Sr2HfBiO6 (#12) by DFT (PBEsol) => volume per atom 14 Å3/atom
Sc5AuAl4 (#123), (110) slab, 7.1 Å film by DFT (PBEsol) => electronic DOS in a window of about ±0.2 eV centered on the Fermi energy 1.057 states/eV per atom
Zr3SSe3Te2 (#156) by r²SCAN+SOC => electronic DOS in a window of about ±0.4 eV centered on the Fermi energy 0.215 states/eV per atom
LaY5Sb6 (#12), (010) slab, 19.6 Å film by HSE06 hybrid DFT => calculated electronic band gap 0.0 eV
Mg3Cd5Te8 (#6), point defect Bi_Te (site 4 of 8), 1 in 16 by DFT (PBEsol) => energy of substitution 2.2 eV
Hg2STe (#115), point defect Cl_Te, 1 in 8 by MACE-MPA-0 (machine-learned potential) => energy of substitution -0.6 eV
In5Al2N3As4 (#160), point defect Zn_In (site 5 of 5), 1 in 15 by DFT (PBEsol) => energy of substitution -0.4 eV
PuOsB4 (Cmmm), (010) surface, 9.4 Å film by DFT-LDA (remark: not the ground state) => specific surface energy 3.1 J/m^2
defect pyrochlore KNbO3, point defect Hf_Nb, 1 in 8 by BEEF-vdW => total magnetization of the cell 0.998 μB, largest atomic spin magnetic moment 0.055 μB
Sc8P3Te3S (#166), neutral point defect v_Sc (5-fold site), 30-atom cell, from the pure elements by HSE06 hybrid DFT (remark: doubtful: it includes the strain energy of another functional's geometry) => ΔE_f 2.1 eV
MgZnGa (C2/m), neutral Ga vacancy, 24-atom cell by DFT-LDA (remark: doubtful: a label or description may not fit the structure that was computed) => electronic DOS in a window of about ±0.4 eV centered on the Fermi energy 0.301 states/eV per atom
CuHg2GaS4 (#82) by BEEF-vdW => calculated energy separation between the highest filled and lowest empty states 0.000 eV